Simulation summary

We ran r2SCAN+rVV10 on one Al atom on unsupported monolayer hexagonal BN containing a Stone-Wales defect (in its adsorbed configuration, reached from the upper face) (remark: this method missed its lab check; the atom heals the defect) and found that its vertical displacement from the sheet midplane, upward positive is 1.57 Å.

We ran one-shot HSE06 on r2SCAN+rVV10 orbitals and geometries on a free-standing wurtzite (P6_3mc) ZnO(10$\bar{1}$0) slab with 8 cation layers (clean surface) (remark: not checked against measurements; the k-mesh can miss a band edge) and found that its E$_{ea}$ relative to the bulk conduction-band edge (mean of both sides) is 4.74 eV.